Simulation summary

With DFT-r2SCAN, we obtain for the (212) surface of Fe2PdPt (P4/mmm) a work function of 4.54 eV. With DFT-PBEsol, we obtain for the (211) surface of Ba5Ga2 (Ibam) a work function of 2.13 eV. With DFT-r2SCAN, we obtain for the (001) face of LaScGe (Pnma, No. 62) a work function of 2.94 eV. With DFT-r2SCAN, we obtain for the (111) face of HfZr2Ge (P4_2/n, No. 86) a work function of 3.86 eV. Calculations on the (001) face of Ti2Mo3S (P4/nmm, No. 129) with rev-vdW-DF2 yield a work function of 4.30 eV. With DFT-r2SCAN, we obtain for the (10-17) surface of Zr2W3Os (R-3m) a work function of 3.88 eV. With DFT-r2SCAN, we obtain for the (112) face of LaNiPdP2 (P4/nmm, No. 129) (no spin) a work function of 3.86 eV. Calculations on the (100) surface of La5NSe4 (I4/m) with DFT-r2SCAN yield a work function of 1.83 eV. With DFT-r2SCAN, we obtain for the (310) face of Mo3Sb (Pm-3n, No. 223) a work function of 4.26 eV. Calculations on the (111) face of TiPt6Zn (P4/mmm, No. 123) with DFT-r2SCAN yield a work function of 5.05 eV. Calculations on the (110) surface of Y4WN4 (P4/nmm) with DFT-r2SCAN yield a work function of 2.68 eV. Calculations on the (101) face of molybdenum monoboride (Pnma, No. 62) with DFT-r2SCAN yield a work function of 4.69 eV. With DFT-r2SCAN, we obtain for the (21-31) surface of SrZn5 (P6/mmm) a work function of 3.60 eV. Calculations on the (010) face of Ti3TaNbC4N (Cm, No. 8) with DFT-r2SCAN yield a work function of 3.46 eV. Calculations on the (113) face of Ti2CoAl3 (P-4m2, No. 115) with DFT-r2SCAN yield a work function of 4.38 eV. Calculations on the (100) face of Ba4Rh6O19 (I23, No. 197) with DFT-r2SCAN yield a work function of 5.24 eV. With DFT-PBEsol, we obtain for the (301) face of ZrIn26 (I4/mmm, No. 139) a work function of 4.00 eV. Calculations on the (001) face of Zr3Sb (I-4, No. 82) with DFT-r2SCAN yield a work function of 3.54 eV. With DFT-r2SCAN, we obtain for the (112) surface of Nb4O (I4/mmm) a work function of 4.41 eV. Calculations on the (001) face of Ni3Nb7O20 (P-1, No. 2) with DFT-r2SCAN yield a work function of 4.15 eV. Calculations on the (121) face of YZn2 (Imma, No. 74) with DFT-r2SCAN yield a work function of 3.64 eV. Calculations on the (211) face of YOsIr (Imma, No. 74) with DFT-r2SCAN yield a work function of 3.98 eV. Calculations on the (110) face of Zr2Ir (I4/mcm, No. 140) with DFT-r2SCAN yield a work function of 3.39 eV. Calculations on the (001) face of Ta12Nb3Hg3N7 (C2/m, No. 12) with DFT-r2SCAN yield a work function of 4.68 eV. Calculations on the (100) face of CaCu2Sn (Fm-3m, No. 225) with DFT-r2SCAN yield a work function of 3.07 eV. With DFT-r2SCAN, we obtain for the (001) face of FePt2 (I4/mmm, No. 139) a work function of 5.08 eV. With DFT-r2SCAN, we obtain for the (10-13) face of Co3Be2Al (P-3m1, No. 164) (no spin) a work function of 4.73 eV. Calculations on the (0001) surface of CrRh2 (P63/mmc) with DFT-r2SCAN yield a work function of 4.63 eV. Calculations on the (151) surface of Ni2Pd4Pt3 (Cmmm) with DFT-r2SCAN yield a work function of 4.96 eV. With DFT-r2SCAN, we obtain for the (11-1) face of Mg3Co2Ga7 (C2/c, No. 15) (no spin) a work function of 3.68 eV. Calculations on the (001) face of zirconium diantimonide (P4/nmm, No. 129) with DFT-r2SCAN yield a work function of 5.04 eV. Calculations on the (210) face of Y2MgCu2 (P4/mbm, No. 127) with DFT-r2SCAN yield a work function of 3.30 eV.